Calculated properties

According to WC, the (11-20) surface of Cd2SSe [R3m] (8.6 Å film) has an ionization potential of 5.88 eV. At the r²SCAN+D3(BJ)-ATM level, a 2D sheet of SnPtSe₄ [C2/m] (3L) shows an ionization potential of 5.67 eV. According to rVV10, a 2D sheet of Ag₄BrClI₂ [I4mm] (1-layer-thick film) (remark: doubtful) has an ionization potential of 6.41 eV. At the HSE06@PBE level, a sheet of Bi2S3 shows an ionization potential of 6.31 eV. At the r2SCAN meta-GGA level, the (11-20) Hg₂Zn₃S₄Se surface [R3m] (4.0 Å slab) shows an ionization potential of 6.01 eV. According to GGA-PBEsol, the (010) Na₂CoGaO₄ surface [C2/m] (5.9 Å slab) has an ionization potential of 3.52 eV. At the GGA-PBE level, the (001) ordered Hf₀.₅Ti₀.₅O₂ surface [C2/m] (13.0 Å slab) shows an ionization potential of 8.43 eV. At the GGA-PBE level, the (010) LiSbSe₂ surface [Cm] (5.7 Å slab) shows an ionization potential of 5.06 eV. At the GGA-PBE level, the (11-20) CuPt-ordered GaAs₀.₅Sb₀.₅ surface (6.2 Å slab) shows an ionization potential of 4.63 eV. According to GGA-PBE, the (100) Ga₃As₂Sb surface [I-4m2] (8.2 Å slab) has an ionization potential of 4.53 eV. At the GGA-PBEsol level, the (11-20) Si₂CGe surface [P3m1] (6.9 Å slab) shows an ionization potential of 4.45 eV. According to HSE06 hybrid DFT, a 2D sheet of WSSe [R3m] (3L) (remark: doubtful) has an ionization potential of 6.05 eV. According to PBE+D3(BJ), a 2D sheet of ordered Cd₀.₅Zn₀.₅Cl₂ [P2/m] (3L) has an ionization potential of 7.82 eV. As measured, SiO2 (amorphous) has an ionisation energy of 9.4 eV. According to HSE06@PBE, the (100) rutile-type SiO₂ surface (6.3 Å slab) has an ionization potential of 10.09 eV. According to SCAN, the (11-20) surface of Cd2HgS2Te [P3m1] (6.4 Å film) has an ionization potential of 5.77 eV. At the TPSS level, the (110) RbAu surface [Pm-3m] (14.8 Å slab) shows an ionization potential of 3.46 eV.